Computed values

According to PBE, an In<sub>2</sub>AuSb<sub>3</sub>(010) slab (Imm2, #44) (7.0 Å thick film) has a DOS near E<sub>F</sub> (about ±0.2 eV) of 1.035 states/eV per atom.
According to PBE, RhWO<sub>2</sub>S<sub>2</sub> (Cmmm, #65) has a DOS near E<sub>F</sub> (about ±0.2 eV) of 0.519 states/eV per atom.
According to PBE, a thin film exposing the (001) face of ScSb (film thickness ~12 Å) has a DOS near E<sub>F</sub> (about ±0.2 eV) of 0.181 states/eV per atom.
At the PBEsol level, a thin film exposing the (10-10) face of PtCuSn<sub>2</sub> (thickness of about 11 Å, with substitution of the outermost Sn by Si) shows a DOS near E<sub>F</sub> (about ±0.2 eV) of 0.447 states/eV per atom.